platinum ditelluride (Pnma, #62) was studied in r²SCAN+rVV10, where its Fermi-level DOS projected onto Pt 5d orbitals (per eV per Pt atom) equals 0.30, its Fermi-level DOS projected onto Te 5s orbitals (per eV per Te atom) equals 0.035 and its Fermi-level DOS projected onto Te 5p orbitals (per eV per Te atom) equals 0.34.

Bi2BaSb (P4/mmm, #123) was studied in r²SCAN+rVV10, where its ω_p equals 6.42 eV, its r.m.s. Fermi speed equals 10.3 ×10⁵ m/s, its figure of merit ρ_0λ equals 13.2 ×10⁻¹⁶ Ω m², its ω_p,min equals 6.31 eV, its highest plasma frequency ω_p in any direction equals 6.62 eV and its resistivity scaling figure of merit ρλ for the best axis equals 12.1 ×10⁻¹⁶ Ω m².

AlInHf6 (P4/mmm, #123) was studied in r2SCAN, where its occupation n_5d per Hf atom equals 3.1, its barycentre of the filled part of the Hf 5d band referenced to the Fermi energy equals -1.68 eV, its occupation n_5s per In atom equals 1.0, its barycentre of the filled part of the In 5s band referenced to the Fermi energy equals -6.61 eV, its occupation n_5p per In atom equals 2.4 and its barycentre of the filled part of the In 5p band referenced to the Fermi energy equals -2.77 eV.

GaMgCaLi (F-43m, #216) was studied in r2SCAN, where its mean atomic volume equals 21 Å3/atom.

HfZr3N4 (R-3m) was studied in r2SCAN, where its G equals 160 GPa, its Young's modulus E equals 401 GPa, its Poisson's ratio equals 0.25, its ρ equals 8.83 g/cm^3, its inverse volume compressibility equals 267 GPa and its universal elastic anisotropy (A_U) equals 0.42.

C8H2O3Br2 (P-1) was studied in r²SCAN+rVV10, where its effective mass of holes at 15° to the c-axis equals 2.2 m_0, its m_h* (13° from a) equals 4.8 m_0 and its hole mass 13° off the (010) normal equals 7.8 m_0.

Within r²SCAN+rVV10, Sr2GeTe2S2 (P2_1/m, #11) is found to have a VB1–VB2 splitting of 0.59 eV.

Within r2SCAN, Nb6Mo5Cu (Immm) is found to have a bare Drude plasma energy of 4.61 eV, a lowest of the three principal unscreened plasma energies of 4.31 eV, an energy of the lowest plasmon mode of 11.42 eV, a plasmonic quality factor −ε_1/ε_2 at 633 nm of 0.30, a solar absorptance at zero transmittance of 32 % and a daylight transmittance of a 10 nm film of 15 %.

Within r²SCAN+rVV10, AuTe2Br (Cm, #8) is found to have an electric field gradient V_zz at Br of 19.4 ×10²¹ V/m², a η of the EFG at Br of 0.68, a Br quadrupolar coupling constant C_Q (absolute value) of 145 MHz and a highest-frequency Br NQR line of 77.6 MHz.

chalcopyrite magnesium germanium phosphide was studied in GW (G₀W₀@r²SCAN), where its computed direct band gap equals 2.31 eV, its VBM quasiparticle weight Z equals 0.76, its quasiparticle renormalization factor Z at the CBM equals 0.79, its computed E_g^SOC equals 2.31 eV and its computed lowest direct bandgap including spin-orbit interaction equals 2.31 eV. In experiments on MgGeP2 (sphalerite, F-43m), the band gap is 2.0 eV.

Within r²SCAN+rVV10, Bi4Y3Ca (P2/c, #13) is found to have a mean atomic volume of 32 Å3/atom.

Within r2SCAN, LaSc5Ag4 (P4/mmm) is found to have an occupation n_5d per La atom of 2.7, a barycentre of the filled part of the La 5d band referenced to the Fermi energy of -0.94 eV, an occupation n_4f per La atom of 0.1, a barycentre of the filled part of the La 4f band referenced to the Fermi energy of -0.50 eV, an occupation n_3d per Sc atom of 1.8 and a barycentre of the filled part of the Sc 3d band referenced to the Fermi energy of -1.51 eV.